La_Ca in monoclinic Ca2YCu4Ge4 (#12) (substituted fraction x = 1/6) was studied in SOGGA11 (remark: doubtful: it includes the strain energy of another functional's geometry), where its substitution energy E_sub equals -0.9 eV.
Within HSE06, monoclinic Ga8N3P3Sb2 (#6) is found to have an electronic density of states near the Fermi level (within about 0.4 eV) of 0.054 states/eV per atom.
monoclinic Sc6SbSe5(010) (#12) (11.6-Å-thick slab) was studied in GGA-PBEsol, where its surface energy σ equals 1.0 J/m².
Within HSE06, C54 TiSi2(110) (6.2-Å-thick slab) is found to have an E_vac − E_F of 4.9 eV. In experiments on TiSi2 (Fddd), the work function is 3.95 eV.
Within GGA-PBEsol, orthorhombic Sr3NbTi2O9 (#65) is found to have an electronic density of states near the Fermi level (within about 0.4 eV) of 0.181 states/eV per atom.
tetragonal Cs2GeI4(100) (#139) (14.5-Å-thick slab) was studied in HSEsol, where its electron affinity (EA) equals 3.7 eV.
Within HSE06, hexagonal LaHfGe3(11-20) (#194) (12.8-Å-thick slab) is found to have an electronic density of states near the Fermi level (within about 0.2 eV) of 0.237 states/eV per atom.
Bi_Mg (next to 2 S and 2 Te) in triclinic Mg3Zn3S2Te4 (#1) (substituted fraction x = 1/9) was studied in r2SCAN+D3(BJ)-ATM (remark: doubtful: it includes the strain energy of another functional's geometry), where its substitution energy E_sub equals 3.4 eV.